formula	space group	method	remark	DOS near E_F (about ±0.2 eV) [states/eV per atom]
Ge3Al5	Cmmm	WC	doubtful	0.404